{"formula": "otherwise H-terminated Si₀.₅Ge₀.₅(001)-(2×1), coherently strained to Si (−2.0% strain)", "case": "reaction SiHCl3(g) → SiHCl2* + Cl* (dissociative adsorption) at the two atoms of one dimer (bare Si and bare Si), surface supercell of 2.36 nm²", "xc": "transition-state theory on ωB97M-V//r²SCAN+rVV10", "remark": "r2SCAN+rVV10 missed its lab check on barriers; one random arrangement of the alloy", "log₁₀ of the first-order rate constant for reaction from the adsorbed state, in s⁻¹, at 800 °C": 10.5, "log₁₀ of the first-order rate constant for reaction from the adsorbed state, in s⁻¹, at 1000 °C": 10.7}
{"formula": "stepped silicon (001)-(2×1) surface, rebonded SB edge structure, all other surface sites capped by H", "case": "reaction SiCl4(g) → SiCl3* + Cl* (dissociative adsorption) at the two atoms of the upper terrace's last dimer (bare Si and bare Si), surface supercell of 4.73 nm²", "xc": "transition-state theory on r²SCAN+rVV10", "remark": "this method missed its lab check on barriers; a barrierless path may exist", "log₁₀ of the first-order rate constant for reaction from the adsorbed state, in s⁻¹, at 800 °C": 10.2, "log₁₀ of the first-order rate constant for reaction from the adsorbed state, in s⁻¹, at 1000 °C": 10.5}
{"formula": "H-Ge(111) surface with each top Ge atom singly terminated", "case": "etch step (*Ge)3GeF + HF(g) + HF(g) → (*Ge)2GeF2 + *GeH + HF(g) (HF breaking the Ge-Ge back bond, with a second HF as the proton's relay), in-plane cell area of 1.25 nm²", "xc": "transition-state theory on r²SCAN+rVV10", "remark": "this method missed its lab check on barriers", "base-10 logarithm of the first-order rate constant in s⁻¹ for reaction of the adsorbed reactant at 25 °C": -21.6, "base-10 logarithm of the first-order rate constant in s⁻¹ for reaction of the adsorbed reactant at 250 °C": -7.1, "base-10 logarithm of the first-order rate constant in s⁻¹ for reaction of the adsorbed reactant at 600 °C": 0.6}
{"formula": "amorphous SiO₂ with an areal OH density of 4.1 groups/nm²", "case": "reaction O-H* + SiMe3Cl → O-SiMe2Cl* + CH4 (first ligand exchange), surface supercell of 1.45 nm²", "xc": "transition-state theory on ωB97M-V//r²SCAN+rVV10 with a CCSD(T) cluster correction", "remark": "r2SCAN+rVV10 missed its lab check on barriers; one patch of a glass that a learned potential made", "log₁₀ of the first-order rate constant for reaction from the adsorbed state, in s⁻¹, at 300 °C": -7.2, "log₁₀ of the first-order rate constant for reaction from the adsorbed state, in s⁻¹, at 400 °C": -4.4}
{"formula": "H-covered 4H-SiC(0001) with bilayer steps", "case": "reaction H* + H* → H2(g) (recombinative desorption) at an atom of a step's edge and a top atom bonded to it (C-H and Si-H), 2.62 nm² cell", "xc": "transition-state theory on rev-vdW-DF2//r²SCAN+rVV10", "remark": "r2SCAN+rVV10 missed its lab check on barriers", "decadic logarithm of the kinetic constant for passing over the barrier, k in s⁻¹, at 1100 °C": 1.7, "decadic logarithm of the kinetic constant for passing over the barrier, k in s⁻¹, at 1350 °C": 3.6, "decadic logarithm of the kinetic constant for passing over the barrier, k in s⁻¹, at 1600 °C": 4.9}
{"formula": "hydroxylated monoclinic HfO₂(-111) with 2.3×10¹⁴ cm⁻² terminal and 2.3×10¹⁴ cm⁻² bridging OH groups", "case": "reaction O-H* + TaCl5 → O-TaCl4* + HCl (first ligand exchange), surface supercell of 1.31 nm²", "xc": "transition-state theory on r²SCAN+rVV10", "remark": "this method missed its lab check on barriers; other bonds change too; the products lie above the transition state; the saddle may be that of another motion", "log₁₀ of the first-order rate constant for reaction from the adsorbed state, in s⁻¹, at 100 °C": -1.5, "log₁₀ of the first-order rate constant for reaction from the adsorbed state, in s⁻¹, at 200 °C": 1.7, "log₁₀ of the first-order rate constant for reaction from the adsorbed state, in s⁻¹, at 300 °C": 3.8, "log₁₀ of the first-order rate constant for reaction from the adsorbed state, in s⁻¹, at 400 °C": 5.2}
{"formula": "(0001) surface of β-Si₃N₄ covered by 6.0 NH₂ and 6.0 NH per nm²", "case": "reaction N-SiH3* + NH3 → N-SiH2(NH2)* + H2 (co-reactant's ligand exchange; following N-H* + SiH3(NiPr2) → N-SiH3* + HNiPr2; the grafted Si is bonded to one NH of the surface), surface supercell of 1.50 nm²", "xc": "transition-state theory on r²SCAN+rVV10", "remark": "this method missed its lab check on barriers", "log₁₀ of the first-order rate constant for reaction from the adsorbed state, in s⁻¹, at 300 °C": -2.2, "log₁₀ of the first-order rate constant for reaction from the adsorbed state, in s⁻¹, at 400 °C": -0.6}
{"formula": "clean rhodium (111) surface", "case": "reaction SiH3* → SiH2* + H* (further dissociation; following SiH4 → SiH3* + H*; the grafted Si is bonded to three Rh of the surface), surface supercell of 0.99 nm²", "xc": "transition-state theory on rev-vdW-DF2//r²SCAN+rVV10", "remark": "not checked against measurements; a higher saddle may lie on the way; a ligand had already left the adsorbed group, unlike in the equation; its electronic state is in doubt; r2SCAN+rVV10's magnetism here may be an artefact; the starting fragment isn't quite the equation's", "decadic logarithm of the kinetic constant for passing over the barrier, k in s⁻¹, at 100 °C": 9.4, "decadic logarithm of the kinetic constant for passing over the barrier, k in s⁻¹, at 200 °C": 10.3, "decadic logarithm of the kinetic constant for passing over the barrier, k in s⁻¹, at 300 °C": 10.9, "decadic logarithm of the kinetic constant for passing over the barrier, k in s⁻¹, at 400 °C": 11.4}